Simulation summary

Formula	Case	Functional	Remark	Result
reconstructed bare monoclinic HfO2(001), then sulfur-substituted (S for O, 2.8 per 100 Å²)	recoil ejection of S from the surface, outward normal impulse on an outermost sulfur atom bound to the surface via 2 hafnium neighbors, 1.06 nm² simulation cell at 0 K	RPBE on r2SCAN geometries	not checked against measurements	energy required to fully detach neutral S without re-optimisation of any atomic positions 7.24 eV
rearranged form of amorphous SiO2 with free OH, then modified (added HCl: 0.7 per nm²)	recoil ejection of Cl from the surface, kick along the outward normal to the Cl atom, which has 1 Cl-Si bond to the surface and lies 0.33 Å below the highest atom, 1.45 nm² cell at 0 K	RPBE on r2SCAN geometries	not checked against measurements; a learned potential made the glass	energy required to fully detach neutral Cl without re-optimisation of any atomic positions 4.74 eV